[transition-state theory with Eckart tunneling on PW6B95-D3(BJ)//ωB97X-D3(BJ)] gas-phase formation of W(OH)2Cl4 and HCl from W(OH)Cl5 and H2O by protonolysis (remark: the same calculation in ωB97M-V missed its lab check on rates): base-10 logarithm of the limiting high-pressure rate constant k_∞ in cm³ molecule⁻¹ s⁻¹ at 100 °C = -24.0, base-10 logarithm of the limiting high-pressure rate constant k_∞ in cm³ molecule⁻¹ s⁻¹ at 200 °C = -21.9, base-10 logarithm of the limiting high-pressure rate constant k_∞ in cm³ molecule⁻¹ s⁻¹ at 300 °C = -20.5, base-10 logarithm of the limiting high-pressure rate constant k_∞ in cm³ molecule⁻¹ s⁻¹ at 400 °C = -19.5
[transition-state theory with Eckart tunneling on r²SCAN-D4//ωB97X-D3(BJ)] gas-phase protolysis ScCp2Cl + HCOOH → Sc(HCOO)Cp2 + HCl (remark: the same calculation in ωB97M-V missed its lab check on rates; overstated, as the saddle lies below the reactants): base-10 logarithm of the limiting high-pressure rate constant k_∞ in cm³ molecule⁻¹ s⁻¹ at 100 °C = -11.2, base-10 logarithm of the limiting high-pressure rate constant k_∞ in cm³ molecule⁻¹ s⁻¹ at 200 °C = -12.1, base-10 logarithm of the limiting high-pressure rate constant k_∞ in cm³ molecule⁻¹ s⁻¹ at 300 °C = -12.6, base-10 logarithm of the limiting high-pressure rate constant k_∞ in cm³ molecule⁻¹ s⁻¹ at 400 °C = -13.0